Computed values

Mo(110)-(2×1)-O (θ = 1/2, 3-fold hollow sites), surface Mo atom (bonded to O and 10 Mo, and to O of the adsorbate; 1.0 Å below the adsorbate-free surface's top heavy atom) beside reacted Hf(OtBu)4 (split into C12H27HfO3 (on O) and C4H9O (on Mo)), coverage 0.55 per nm²; r2SCAN+rVV10 (remark: other products may be lower); molybdenum–oxygen bond length: 2.19 angstrom; shortest Mo–Mo bond length: 2.57 angstrom; longest Mo-Mo bond distance: 3.26 angstrom; interatomic distance of the Mo-O bond (substrate to adsorbate): 2.09 angstrom